compound & symmetry & theory & remark & result \\
\hline
K$_2$TlUS$_4$ & P2/m & r2SCAN+rVV10 & - & ΔH$_f$ -1.39 eV atom⁻¹ \\
ZnTh2BaP4 & Cmcm, no. 63 & r2SCAN+rVV10 & - & ΔH$_f$ -1.38 eV atom⁻¹ \\
Mg$_4$MnPt$_{15}$ & P4/mmm & r2SCAN meta-GGA & - & magnetic moment 0.00 Bohr magnetons per atom \\
LaNiSi & P6$_3$/mmc & r2SCAN meta-GGA & - & width of the photon-energy range with hyperbolic dispersion 0.00 eV; ⟨ε$_2$^inter⟩ (800–2500 nm) 37 \\
CaNi3Si2 & P6/mmm & r2SCAN meta-GGA & - & distance between the nearest nickel and silicon atoms 2.33 Å; distance between the nearest calcium and silicon atoms 2.99 Å \\
HfTa5B4 & P4/m & r2SCAN meta-GGA & - & ε$_1$ at 633 nm 9.3; imaginary permittivity ε″ at 633 nm 20 \\
LiCaMgGa & F$\bar{4}$3m & r2SCAN meta-GGA & - & distance between the nearest calcium and gallium atoms 3.03 Å; distance between the nearest lithium and calcium atoms 3.03 Å; distance between the nearest lithium and magnesium atoms 3.03 Å \\
CsMnO$_4$ & Pnma & r2SCAN meta-GGA & - & magnitude of the Mn quadrupole coupling constant 5.44 MHz; Mn NQR frequency ν$_{NQR}$ (highest line) 1.59 MHz \\
Ti$_2$Au$_6$Al & P4$_2$/mnm & r2SCAN meta-GGA & - & interband ε$_2$ at 3 eV 19; interband ε$_2$ at 5 eV 11 \\
TbMnInBr$_6$ & P$\bar{3}$1c & r2SCAN+U+rVV10 & - & electric field gradient V$_{zz}$ at Mn -0.37 ×10²¹ V/m²; EFG asymmetry (Mn) 0.00; magnitude of the Mn quadrupole coupling constant 2.92 MHz; Mn NQR frequency ν$_{NQR}$ (highest line) 0.877 MHz; electric field gradient V$_{zz}$ at In -0.48 ×10²¹ V/m²; EFG asymmetry (In) 0.00 \\
NiV$_3$(PO$_4$)$_4$ & Pm & r2SCAN+U & - & magnetic moment 0.29 Bohr magnetons per atom \\
FrMn$_5$Se$_8$ & C2/m & r2SCAN meta-GGA & - & 3d orbital population per Mn atom (occupied states) 5.3; occupied Mn 3d band center relative to the Fermi level -3.62 eV; 4p orbital population per Se atom (occupied states) 4.8; occupied Se 4p band center relative to the Fermi level -3.10 eV \\
TiNi$_4$Pt & F$\bar{4}$3m & r2SCAN meta-GGA & metallic, and in good metals electrons carry most of the heat & bulk/shear modulus ratio 2.08; longitudinal sound velocity 5.80 km/s; v$_t$ 3.14 km/s; average acoustic velocity 3.50 km/s; Debye temperature (Θ$_D$) 456 K; minimum lattice contribution to the thermal conductivity 1.3 W/(m·K) \\
YAu$_4$Al$_2$ & Pnma & r2SCAN meta-GGA & - & volume per atom 18.8 Å^3/atom \\
MgZrGa & I4/mmm & r2SCAN meta-GGA & - & 400–700 nm absorption cross section per volume of a sphere in water in the small-particle limit 15 μm²/μm³; 700–1350 nm absorption cross section per volume of a sphere in water in the small-particle limit 6.6 μm²/μm³ \\
HfAuGe$_2$ & P4/nmm & r2SCAN meta-GGA & - & mean Bader basin volume V$_{Bader}$ of Hf 14.3 Å3; mean Bader basin volume V$_{Bader}$ of Au 18.9 Å3; mean Bader basin volume V$_{Bader}$ of Ge 19.1 Å3 \\